Simulation summary

Compound, Symmetry, System, Functional, Remark, MLIP energy of adjacent coadsorbed N₂ fragments (MLIP-relaxed structures) [eV]
Ho4PdGa12, Im-3m, (111) surface, "PET-MAD, on structures that it relaxed and DFT didn't", "on (111), next to Ga and Ho", -0.35